DFT results

| Crystal | Symmetry | System | Theory | Remark | Result |
|---|---|---|---|---|---|
| c-silicon | - | osmium interstitial defect (Os(i)), charge -1, spin 1/2, about D2d symmetry, nucleus: Os with 10 Si at 2.46 to 2.71 Å, part of the defect and with the most spin | PBEsol on HSE06 geometries | - | spin density integrated over the atom's Voronoi cell 0.254 electrons |
| monoclinic hafnium oxide | - | substitutional silicon on the hafnium site neighboring a hydrogen interstitial defect (Si(Hf)–H(i)), charge 0, spin 1/2, about C1 symmetry, nucleus: Si with 3 O at 1.64 to 1.67 Å, part of the defect and with the most spin | PBEsol on HSE06 geometries | this charge is never the stable one | spin density integrated over the atom's Voronoi cell 0.354 electrons |
| beta-silicon nitride | P6_3/m, no. 176 | substitutional phosphorus on the silicon site (PSi), charge 0, spin 1/2, about C1 symmetry, nucleus: P with 4 N at 1.67 to 1.81 Å, part of the defect and with the most spin | PBEsol on HSE06 geometries | this charge is never the stable one | spin density integrated over the atom's Voronoi cell 0.348 electrons |
| hexagonal gallium nitride | - | substitutional iron on the gallium site neighboring a vacant nitrogen site (FeGa–VN), charge +2, spin 2, about Cs symmetry, nucleus: Fe with 3 N at 1.93 Å, part of the defect and with the most spin | r²SCAN on HSE06 geometries | - | spin density integrated over the atom's Voronoi cell 3.670 electrons |
| alpha-quartz silica | P3_221, no. 154 | substitutional gallium on the silicon site neighboring substitutional nitrogen on the oxygen site (GaSi–NO), charge +1, spin 1/2, about C1 symmetry, nucleus: Si with 3 O at 1.59 to 1.63 Å and 1 N at 1.82 Å, 1.82 Å from the atom with the most spin | DFT-HSE06 | - | spin density integrated over the atom's Voronoi cell 0.008 electrons; s-orbital spin population in the atom's PAW sphere -0.002 electrons; local p-channel spin population (PAW-sphere projection) -0.004 electrons; Nd↑ − Nd↓ in the atom's PAW sphere 0.004 electrons |
| tetragonal rutile tin dioxide | - | substitutional iron on the tin site (FeSn), charge 0, spin 2, about D2h symmetry, nucleus: Sn with 6 O at 2.05 to 2.11 Å, 3.16 Å from the atom with the most spin, mean of 2 alike | DD-PBE0 on HSE06 geometries | - | spin density integrated over the atom's Voronoi cell 0.007 electrons |
| 3C-SiC | F-43m | O on C's site next to a vacancy of Si, 3C polytype, charge +1, spin 3/2, about C3v symmetry, nucleus: C with 4 Si at 1.88 to 1.89 Å, 2.92 Å from the atom with the most spin, mean of 6 alike | r²SCAN on HSE06 geometries | a state with opposed spins is lower; not HSE06's ground state | spin density integrated over the atom's Voronoi cell 0.044 electrons |
| C-type yttrium oxide | - | vacant yttrium site (VY), charge +2, spin 3/2, on the Y site with 6 O at a mean 2.28 Å, about C2 symmetry, nucleus: Y with 6 O at 2.20 to 2.40 Å, 2.4 Å from the atom with the most spin, mean of 2 alike | PBEsol on HSE06 geometries | the state is in doubt; the ground state is unsure | spin density integrated over the atom's Voronoi cell -0.005 electrons |
| germanium-I | - | lattice vacancy (VGe), at the measured lattice, charge -1, spin 1/2, about Cs symmetry, nucleus: Ge with 3 Ge at 2.48 to 2.57 Å, 3.49 Å from the atom with the most spin, mean of 2 alike | PBEsol on HSE06 geometries | probably depends on the cell's size; sensitive to the k-mesh | spin density integrated over the atom's Voronoi cell 0.031 electrons |
| monoclinic zirconia | - | hydrogen interstitial defect neighboring a hydrogen interstitial defect (H(i)–H(i)), charge +1, spin 1/2, about C1 symmetry, nucleus: Zr with 7 O at 2.07 to 2.27 Å, 3.25 Å from the atom with the most spin | PBEsol on HSE06 geometries | this charge is never the stable one | spin density integrated over the atom's Voronoi cell 0.127 electrons |
| zinc-blende SiGe | F-43m | vacancy of Si, an ordered alloy, charge -3, spin 1/2, about C2v symmetry, nucleus: Ge with 4 Si at 2.41 to 2.43 Å, 4.18 Å from the atom with the most spin, mean of 2 alike | DD-PBE0 on HSE06 geometries | - | spin density integrated over the atom's Voronoi cell 0.028 electrons |
| wurtzite AlN | P63mc | interstitial O, charge -1, spin 1/2, about Cs symmetry, nucleus: Al with 4 N at 1.77 to 1.91 Å, 1.77 Å from the atom with the most spin | PBEsol on HSE06 geometries | this charge is never the stable one | spin density integrated over the atom's Voronoi cell 0.002 electrons |
| A-lanthanum oxide | - | oxygen divacancy (VO–VO), charge -2, spin 1, on the O site with 6 La at a mean 2.73 Å and the O site with 4 La at a mean 2.39 Å, about Cs symmetry, nucleus: La with 7 O at 2.32 to 2.74 Å, 6.64 Å from the atom with the most spin, mean of 2 alike | PBEsol on HSE06 geometries | - | spin density integrated over the atom's Voronoi cell 0.008 electrons |
| cubic diamond (carbon) | - | arsenic-vacancy complex (AsC–VC), charge +1, spin 1, about D3d symmetry, nucleus: C with 3 C at 1.51 to 1.54 Å and 1 As at 2.02 Å, with the most spin, mean of 6 alike | r²SCAN on HSE06 geometries | - | spin density integrated over the atom's Voronoi cell 0.175 electrons |